Within PET-OMat-S (machine-learned potential), CsTaS3 (P63mc) (+2% biaxial strain in the (0001) plane) is found to have an energy relative to the unstrained cell of 1.937 meV/atom and a mean in-plane stress, positive in tension of 0.488 GPa.

Within vdW-DF-C09, cubic perovskite BaMoO3 (Pm-3m) (+1% biaxial strain in the (110) plane) is found to have an energy relative to the unstrained cell of 2.729 meV/atom and a mean in-plane stress, positive in tension of 3.310 GPa.

Within GFN1-xTB (tight binding), ordered Ge0.3Si0.7 (Imm2) ((001) plane strained biaxially by -0.8%) is found to have an energy relative to the unstrained cell of 1.141 meV/atom and a mean in-plane stress, positive in tension of -1.015 GPa.

ZrSn3S8 (R-3m) (+1.6% uniaxial strain along [0001]) was studied in PET-OMat-S (machine-learned potential), where its energy relative to the unstrained cell equals 1.301 meV/atom and its uniaxial stress, positive in tension equals 1.077 GPa.

An ultrathin sheet of SnNb3Se2S6 (isotropic in-plane strain of +6%) was studied in MACE-MPA-0 (machine-learned potential), where its energy relative to the unstrained cell equals 43.33 meV/atom and its mean in-plane stress, positive in tension equals 2.677 N/m.

YLaO3 (P3m1) ((10-10) plane strained biaxially by -1.5%) was studied in LDA, where its energy relative to the unstrained cell equals 2.449 meV/atom and its mean in-plane stress, positive in tension equals -1.841 GPa.

Within PET-OMAD-S+D3(BJ) (machine-learned potential), ordered W0.5Mo0.5Se2 (P-3m1) ((0001) plane strained biaxially by +3%) is found to have an energy relative to the unstrained cell of 24.59 meV/atom and a mean in-plane stress, positive in tension of 6.679 GPa.

2H-SiC ((0001) plane strained biaxially by +1.5%) was studied in GFN1-xTB (tight binding), where its energy relative to the unstrained cell equals 7.572 meV/atom and its mean in-plane stress, positive in tension equals 6.970 GPa.

HfIn2MgO6 (P-3m1) (+2.25% axial strain in the [11-20] direction) was studied in PET-MAD-S 1.6 (machine-learned potential), where its energy relative to the unstrained cell equals 2.679 meV/atom and its uniaxial stress, positive in tension equals 2.999 GPa.

RuVO4 (Cmmm) (+2.4% axial strain in the [001] direction) was studied in LDA (remark: doubtful: it includes the strain energy of another functional's geometry), where its energy relative to the unstrained cell equals 13.95 meV/atom.

Within SevenNet-0 (machine-learned potential), ordered Sc0.875Al0.125N (C2/m) (+2.4% axial strain in the [100] direction) is found to have an energy relative to the unstrained cell of 4.025 meV/atom and a uniaxial stress, positive in tension of 4.655 GPa.

Within PBE, rhombohedral BaTiO3 (R3m) (-1.6% uniaxial strain along [0001]) is found to have an energy relative to the unstrained cell of 2.326 meV/atom and a uniaxial stress, positive in tension of -3.347 GPa.

ordered Hg0.5Zn0.5S (Cm) ((010) plane strained biaxially by +1.5%) was studied in PBEsol, where its energy relative to the unstrained cell equals 3.093 meV/atom and its mean in-plane stress, positive in tension equals 1.565 GPa.

ordered GaTe0.5Se0.5 (R3m) ((0001) plane strained biaxially by -2.25%) was studied in PBE+D3(BJ), where its energy relative to the unstrained cell equals 8.779 meV/atom and its mean in-plane stress, positive in tension equals -2.292 GPa.

Al2ScYN4 (P2/m) ((001) plane strained biaxially by -1%) was studied in optB88-vdW, where its energy relative to the unstrained cell equals 3.414 meV/atom and its mean in-plane stress, positive in tension equals -5.172 GPa.

Within SevenNet-0 (machine-learned potential), GaAlP2 (R3m) (-4.5% biaxial strain in the (0001) plane, other dimensions held) is found to have an energy relative to the unstrained cell of 53.10 meV/atom and a mean in-plane stress, positive in tension of -9.628 GPa.

Within r²SCAN, ordered Hg0.5Zn0.5Se (P3m1) ((0001) plane strained biaxially by +1%) is found to have an energy relative to the unstrained cell of 1.401 meV/atom and a mean in-plane stress, positive in tension of 0.908 GPa.

MgPb2SSe2 (Immm) (+3% equibiaxial strain in (010), other strain components zero) was studied in MACE-MPA-0 (machine-learned potential), where its energy relative to the unstrained cell equals 17.08 meV/atom and its mean in-plane stress, positive in tension equals 3.162 GPa.

LiBiO2 (P4mm) (+4.5% biaxial strain in the (100) plane) was studied in MACE-MPA-0+D3(BJ) (machine-learned potential) (remark: doubtful: the cell's symmetry or starting geometry may have kept it from a lower structure), where its energy relative to the unstrained cell equals 1.388 meV/atom and its mean in-plane stress, positive in tension equals 0.419 GPa.

Within PET-MAD-S 1.6 (machine-learned potential), ordered Mg0.5Hg0.5S (P-4m2) ((001) plane strained biaxially by -3.6%) is found to have an energy relative to the unstrained cell of 9.137 meV/atom and a mean in-plane stress, positive in tension of -1.755 GPa.

LiCl (P63mc) (+0.8% axial strain in the [0001] direction) was studied in PBE, where its energy relative to the unstrained cell equals 0.089 meV/atom and its uniaxial stress, positive in tension equals 0.226 GPa.

Within LDA, GeBi2Sb2Te7 (P3m1) ((0001) plane strained biaxially by -3%) is found to have an energy relative to the unstrained cell of 14.47 meV/atom and a mean in-plane stress, positive in tension of -2.561 GPa.

Within GFN1-xTB (tight binding), ordered Si0.75Sn0.25 (P-4m2) ((001) plane strained biaxially by +0.8%) is found to have an energy relative to the unstrained cell of 0.933 meV/atom and a mean in-plane stress, positive in tension of 0.739 GPa.

Al6GaAs5Sb2 (R3m) (+1.6% equibiaxial strain in (0001), other strain components zero) was studied in PBEsol, where its energy relative to the unstrained cell equals 5.880 meV/atom and its mean in-plane stress, positive in tension equals 2.342 GPa.

Al2InGa3Sb6 (P31m) (-2.4% biaxial strain in the (0001) plane) was studied in PBEsol, where its energy relative to the unstrained cell equals 12.63 meV/atom and its mean in-plane stress, positive in tension equals -2.904 GPa.

ordered Hf0.25Zr0.5Ti0.25O2 (Cm) (+2.25% axial strain in the [100] direction) was studied in PBE, where its energy relative to the unstrained cell equals 2.151 meV/atom and its uniaxial stress, positive in tension equals 2.276 GPa.

Within PET-MAD-S 1.6+D3(BJ) (machine-learned potential), Mg2CdZn2Te5 (Imm2) (-0.75% biaxial strain in the (010) plane) is found to have an energy relative to the unstrained cell of 0.886 meV/atom and a mean in-plane stress, positive in tension of -0.592 GPa.

Within LDA, ordered Hf0.5Zr0.25Ti0.25O2 (P-42m) ((001) plane strained biaxially by -0.5%) is found to have an energy relative to the unstrained cell of 0.957 meV/atom and a mean in-plane stress, positive in tension of -2.618 GPa.

rutile-type IrO2 (-1% axial strain in the [110] direction) was studied in PET-OMat-S (machine-learned potential), where its energy relative to the unstrained cell equals 1.368 meV/atom and its uniaxial stress, positive in tension equals -4.057 GPa.

Within r²SCAN+D3(BJ), SnMoSi (P3212) ((0001) plane strained biaxially by -2%) is found to have an energy relative to the unstrained cell of 14.20 meV/atom and a mean in-plane stress, positive in tension of -7.380 GPa.

Within PBEsol, NbTaMgO6 (P-421m) (-1.6% axial strain in the [001] direction) is found to have an energy relative to the unstrained cell of 2.966 meV/atom and a uniaxial stress, positive in tension of -5.257 GPa.

nevskite (BiSe) (P-3m1) ((0001) plane strained biaxially by -1.6%) was studied in SevenNet-l3i5+D3(BJ) (machine-learned potential), where its energy relative to the unstrained cell equals 2.258 meV/atom and its mean in-plane stress, positive in tension equals -0.784 GPa.